[r²SCAN] cubic Y2O3 (space group Ia-3), Al replacing Y complexed with an O monovacancy, charge -2, C1 symmetry, atom: the defect's Al, with 2 O as neighbours: O-Al-O angle = 105 °